We ran r2SCAN+rVV10 on Tl2SeO3 (Cm) and found that its static dielectric constant κ is 19.
When sodium tin selenide (Na2SnSe3) (Cc) is calculated with r2SCAN+rVV10, the static dielectric constant κ is 7.
When wurtzite-stannite Cu2CdSiS4 is calculated with r2SCAN+rVV10, the static dielectric constant κ is 9.
When ThNI (P4/nmm) is calculated with r2SCAN+D4, the static dielectric constant κ is 17.
We ran r2SCAN meta-GGA on rubidium lutetium oxide (RbLuO2) (R-3m) and found that its static dielectric constant κ is 14.
We ran r2SCAN meta-GGA on cubic SrF2 and found that its static dielectric constant κ is 7. Experimentally, it has a static permittivity of 6.5 (300 K, at 500 Hz-100 GHz).
We ran r2SCAN meta-GGA on LiZnSi2P (R3m) and found that its static dielectric constant κ is 15.
When Ca4Ga3Al3O12Te (P-43n) is calculated with r2SCAN meta-GGA, the static dielectric constant κ is 9.